Calculated properties

Crystal  Symmetry  Case  Functional  Remark  Result
InGaZnO4 (IGZO)  No. 10  indium vacancy paired with a lithium-for-zinc substitution, cation-ordered model, 6-fold O-coordinated In site, mean neighbour distance 2.19 Å, spin moment 3 μB at charge +1 and 2 μB at charge 0  HISS  the same atoms are lower as another defect; the carrier changes its orbital on the way; from an extrapolated curve; such barriers missed their lab check, and real ones can be far lower  classical capture barrier from the configuration-coordinate curves (electron capture at charge +1) 0.43 eV; classical capture barrier from the configuration-coordinate curves (hole capture at charge 0) 0.03 eV
4H-SiC  P63mc  vacancy of C next to a vacancy of C, on the hexagonal site of C and the quasi-cubic site of C, net spin 0 μB at charge +2 and 1 μB at charge +1  DD-r2SCAN  from an extrapolated curve; such barriers missed their lab check, and real ones can be far lower  classical capture barrier from the configuration-coordinate curves (electron capture at charge +2) 1.14 eV
m-hafnia  -  interstitial rhodium atom, μ_tot(q = +2) = 1 μB, μ_tot(q = +1) = 0 μB  HISS  such barriers missed their lab check, and real ones can be far lower  classical capture barrier from the configuration-coordinate curves (electron capture at charge +2) 1.62 eV; Marcus capture barrier (electron capture at charge +2) 1.85 eV
wurtzite gallium nitride  -  germanium-for-nitrogen substitution, spin magnetic moments of 0 and 1 μB in charge states +5 and +4, respectively, metastable in charge state +4  r2SCAN meta-GGA  it has rearranged away from the named sites; the same atoms are lower as another defect; one charge is never the lowest (negative U); an unsure charge correction; from an extrapolated curve; such barriers missed their lab check, and real ones can be far lower  classical capture barrier from the configuration-coordinate curves (electron capture at charge +5) 0.21 eV; Marcus capture barrier (electron capture at charge +5) 0.17 eV; Marcus capture barrier (hole capture at charge +4) 0.26 eV
β-silicon nitride  No. 176  interstitial iridium atom, spin magnetic moments of 1 and 0 μB in charge states -2 and -3, respectively, metastable in charge state -2  r2SCAN meta-GGA  one charge is never the lowest (negative U); the carrier changes its orbital on the way; from an extrapolated curve; such barriers missed their lab check, and real ones can be far lower  classical capture barrier from the configuration-coordinate curves (hole capture at charge -3) 1.49 eV
α-quartz SiO2  P3221  Os on Si's site, net spin 3 μB at charge -1 and 2 μB at charge -2, in a metastable form at charge -2  DD-r2SCAN  such barriers missed their lab check, and real ones can be far lower  classical capture barrier from the configuration-coordinate curves (electron capture at charge -1) 0.02 eV; Marcus capture barrier (electron capture at charge -1) 0.01 eV
diamond cubic silicon  -  nitrogen–vacancy pair, μ_tot(q = +1) = 0 μB, μ_tot(q = 0) = 1 μB  DD-r2SCAN  from an extrapolated curve; such barriers missed their lab check, and real ones can be far lower  classical capture barrier from the configuration-coordinate curves (electron capture at charge +1) 1.21 eV
monoclinic zirconium dioxide  -  interstitial fluorine atom, spin magnetic moments of 1 and 0 μB in charge states 0 and -1, respectively, metastable in charge state -1  HISS  such barriers missed their lab check, and real ones can be far lower  classical capture barrier from the configuration-coordinate curves (electron capture at charge 0) 0.45 eV; Marcus capture barrier (electron capture at charge 0) 0.57 eV
Si2N2O  Cmc21  vacancy of O, net spin 1 μB at charge +1 and 0 μB at charge 0  HSE06 hybrid DFT  one charge is never the lowest (negative U); from an extrapolated curve; such barriers missed their lab check, and real ones can be far lower  classical capture barrier from the configuration-coordinate curves (electron capture at charge +1) 2.06 eV
cubic gallium arsenide  -  gallium vacancy, μ_tot(q = -2) = 1 μB, μ_tot(q = -3) = 0 μB  r2SCAN meta-GGA  such barriers missed their lab check, and real ones can be far lower  classical capture barrier from the configuration-coordinate curves (electron capture at charge -2) 0.06 eV
beta-gallium(III) oxide  -  tungsten-for-gallium substitution, 6-fold O-coordinated Ga site, mean distance 2.00 Å, total magnetic moment 2 μB for q = +1 and 3 μB for q = 0  HISS  the carrier changes its orbital on the way; such barriers missed their lab check, and real ones can be far lower  classical capture barrier from the configuration-coordinate curves (electron capture at charge +1) 0.02 eV; Marcus capture barrier (electron capture at charge +1) 0.02 eV
wurtzite AlN  P63mc  Be on Al's site next to a vacancy of Al, net spin 1 μB at charge -1 and 0 μB at charge -2  HSE06 hybrid DFT  the spin is unsure; may be a broken-symmetry spin state; the pair isn't bound at some charges; from an extrapolated curve; such barriers missed their lab check, and real ones can be far lower  classical capture barrier from the configuration-coordinate curves (hole capture at charge -2) 1.97 eV
zinc-blende Si0.5Ge0.5  -  interstitial fluorine atom paired with the germanium vacancy, ordered compound, not a random alloy, M_tot(q = -1) = 2 μB, M_tot(q = -2) = 1 μB  HSE06 hybrid DFT  the spin is unsure; such barriers missed their lab check, and real ones can be far lower  classical capture barrier from the configuration-coordinate curves (electron capture at charge -1) 0.01 eV; Marcus capture barrier (electron capture at charge -1) 0.01 eV; Marcus capture barrier (hole capture at charge -2) 1.15 eV